Calculated properties

formula  symmetry  method  net magnetic moment [μB/atom]
tetragonal BaLi4Te3  No. 123  PBEsol  0.00
SrY2TiO6  P21  r2SCAN  0.00